IrCoSi4 in R-3m, neutral v_{Si} center (10-fold site), 24-atom supercell, elemental reference states
functional: GGA-PBE
remark: doubtful: it includes the strain energy of another functional's geometry
formation energy: 2.30 eV

ordered Ge0.125Si0.875 in R3, neutral Ge_{i} center, 32-atom host supercell, Si-rich regime
functional: GGA-PBEsol
formation energy: 1.62 eV